First-principles data

InAl3As4 (space group P-43m), interstitial Si, an ordered alloy | r2SCAN meta-GGA | shortest Si–Al bond length, q = +2: 2.65 Å | shortest Si–Al bond length, q = 0: 2.31 Å | shortest Si–Al bond length, q = -2: 2.35 Å